First-principles data

Crystal & Space group & System & Method & Remark & Result & experiment \\
\hline
lithium manganese iron oxide (Li$_{2}$MnFeO$_{4}$) & P2 & (001) in-plane biaxial strain of -1% & GGA-PBE & doubtful & c lattice constant 4.345 Å; longest O bond length in the first coordination shell 2.225 Å & - \\
strontium lanthanum copper oxide (SrLa$_{2}$Cu$_{2}$O$_{6}$) & I4/mmm & [100] axis strained uniaxially by -3% & GGA-PBEsol & - & c lattice constant 19.87 Å; crystallographic density D$_{x}$ 6.876 g/cm3; mean nearest-neighbour distance 2.102 Å; shortest O–neighbor distance in the first coordination shell 1.856 Å; longest O bond length in the first coordination shell 2.335 Å; mean transverse strain ε$_{trans}$ 0.822 % & unstrained SrLa2Cu2O6 (tetragonal, I4/mmm): c = 19.89 Å \\
ordered Hf$_{0.125}$Zr$_{0.875}$N & I4/mmm & [100] axis strained uniaxially by -1% & GGA-PBE & - & c lattice constant 18.39 Å; crystallographic density D$_{x}$ 8.046 g/cm3; mean nearest-neighbour distance 2.270 Å; shortest Zr–neighbor distance in the first coordination shell 2.270 Å; longest Zr bond length in the first coordination shell 2.326 Å; mean transverse strain ε$_{trans}$ 0.156 % & - \\
Chevrel-phase LiMo$_{6}$Se$_{8}$ & - & [1$\bar{1}$00] axis strained uniaxially by +2% & GGA-PBEsol & - & c lattice constant 11.29 Å; crystallographic density D$_{x}$ 6.793 g/cm3; mean nearest-neighbour distance 2.522 Å; mean transverse strain ε$_{trans}$ -0.691 % & - \\
lead ferrotantalate (Pb$_{2}$FeTaO$_{6}$) & P4/mmm & (100) in-plane biaxial strain of +2% & GGA-PBE & - & c lattice constant 8.412 Å; crystallographic density D$_{x}$ 9.204 g/cm3; mean nearest-neighbour distance 2.135 Å; shortest O–neighbor distance in the first coordination shell 1.970 Å; longest O bond length in the first coordination shell 2.191 Å; strain along the (100) plane normal -1.187 % & - \\
Li$_{6}$NBr$_{3}$ & I4/m & [100] axis strained uniaxially by -4.5% & GGA-PBE & - & c lattice constant 9.054 Å; crystallographic density D$_{x}$ 2.794 g/cm3; mean nearest-neighbour distance 2.147 Å; shortest Li–neighbor distance in the first coordination shell 1.908 Å; longest Li bond length in the first coordination shell 1.923 Å; mean transverse strain ε$_{trans}$ 1.046 % & - \\
ordered Sr$_{0.5}$Ca$_{0.5}$Zr$_{0.5}$Ti$_{0.5}$O$_{3}$ & P4/n & [110] axis strained uniaxially by -2.4% & GGA-PBE & - & c lattice constant 8.172 Å; crystallographic density D$_{x}$ 4.766 g/cm3; mean nearest-neighbour distance 2.090 Å; shortest Sr–neighbor distance in the first coordination shell 2.576 Å; longest Sr bond length in the first coordination shell 2.787 Å; mean transverse strain ε$_{trans}$ 0.490 % & - \\
Ru-Ir compound Ru$_{6}$Ir & P$\bar{3}$m1 & (10$\bar{1}$0) in-plane biaxial strain of -0.8% & r²SCAN & - & c lattice constant 29.80 Å; crystallographic density D$_{x}$ 14.02 g/cm3; mean nearest-neighbour distance 2.627 Å; shortest Ru–neighbor distance in the first coordination shell 2.597 Å; longest Ru bond length in the first coordination shell 2.717 Å; strain along the (10$\bar{1}$0) plane normal 0.559 % & - \\
lutetium orthoaluminate (LuAlO$_{3}$) & P6$_{3}$/mmc & (10$\bar{1}$0) in-plane biaxial strain of -1.5% & r²SCAN & - & c lattice constant 11.32 Å; crystallographic density D$_{x}$ 7.431 g/cm3; mean nearest-neighbour distance 1.907 Å; shortest Al–neighbor distance in the first coordination shell 1.800 Å; longest Al bond length in the first coordination shell 1.972 Å; strain along the (10$\bar{1}$0) plane normal 1.524 % & unstrained LuAlO3 (P63/mmc): a = 3.614, c = 10.5 Å; unstrained LuAlO3 (perovskite, Pnma): density 8.34 g/cm³ (single crystal) \\
indium gallium antimonide (In$_{2}$GaSb$_{3}$) & P3m1 & (10$\bar{1}$0) in-plane biaxial strain of +1.5% & GGA-PBEsol & - & c lattice constant 11.25 Å; crystallographic density D$_{x}$ 5.533 g/cm3; mean nearest-neighbour distance 2.748 Å; shortest Sb–neighbor distance in the first coordination shell 2.676 Å; longest Sb bond length in the first coordination shell 2.850 Å; strain along the (10$\bar{1}$0) plane normal -1.107 % & - \\
trigonal elemental selenium & - & [11$\bar{2}$0] axis strained uniaxially by -2.25% & r2SCAN+D3(BJ) & - & c lattice constant 5.035 Å; crystallographic density D$_{x}$ 4.903 g/cm3; mean nearest-neighbour distance 2.385 Å; shortest Se–neighbor distance in the first coordination shell 2.384 Å; longest Se bond length in the first coordination shell 2.387 Å; mean transverse strain ε$_{trans}$ 0.644 % & unstrained Se (gray, hexagonal, P3121): a = 4.364, c = 4.959 Å; unstrained Se (metallic, P3121): density 4.79 g/cm³ (298 K) \\
Nb3VSe4Te4 & P3m1 & +2% biaxial strain in the (10-10) plane & PBE+D3(BJ) & - & c lattice constant 25.77 Å; crystallographic density D$_{x}$ 6.986 g/cm3; mean nearest-neighbour distance 2.657 Å; shortest Nb–neighbor distance in the first coordination shell 2.594 Å; longest Nb bond length in the first coordination shell 2.785 Å; strain along the (10$\bar{1}$0) plane normal -1.194 % & - \\
ordered Ga$_{0.5}$Al$_{0.5}$As$_{0.5}$Sb$_{0.5}$ & R3m & (10$\bar{1}$0) in-plane biaxial strain of -2% & GGA-PBEsol & - & c lattice constant 20.09 Å; crystallographic density D$_{x}$ 4.857 g/cm3; mean nearest-neighbour distance 2.489 Å; shortest As–neighbor distance in the first coordination shell 2.445 Å; longest As bond length in the first coordination shell 2.515 Å; strain along the (10$\bar{1}$0) plane normal 1.367 % & - \\
ordered Ba$_{0.5}$Ca$_{0.5}$TiO$_{3}$ & I$\bar{4}$2m & (100) in-plane biaxial strain of +3.6% & GGA-PBEsol & - & c lattice constant 8.154 Å; crystallographic density D$_{x}$ 4.926 g/cm3; mean nearest-neighbour distance 2.108 Å; shortest O–neighbor distance in the first coordination shell 1.962 Å; longest O bond length in the first coordination shell 2.041 Å; strain along the (100) plane normal -2.260 % & - \\
tetragonal perovskite lead(II) titanate & - & (100) in-plane biaxial strain of +1.2% & GGA-PBE & - & c lattice constant 4.817 Å; crystallographic density D$_{x}$ 7.054 g/cm3; mean nearest-neighbour distance 1.993 Å; shortest Ti–neighbor distance in the first coordination shell 1.743 Å; longest Ti bond length in the first coordination shell 1.743 Å; strain along the (100) plane normal -0.854 % & unstrained PbTiO3 (P4mm): density 7.9 g/cm³ (single crystal); unstrained PbTiO3 (tetragonal, P4mm): a = 3.904, c = 4.151 Å \\
ordered BaZr$_{0.5}$Ti$_{0.5}$O$_{3}$ & P4/mmm & (100) in-plane biaxial strain of +3% & GGA-PBE & - & c lattice constant 4.285 Å; crystallographic density D$_{x}$ 5.742 g/cm3; mean nearest-neighbour distance 2.221 Å; shortest Ti–neighbor distance in the first coordination shell 2.011 Å; longest Ti bond length in the first coordination shell 2.142 Å; strain along the (100) plane normal -1.734 % & - \\